Simulation summary

Calculations on zirconium nitride (Zr₃N₂) (#166) (-1.2% uniaxial deformation along [1-100]) with HSEsol yield an average volume per atom of 14.0 Å³ per atom.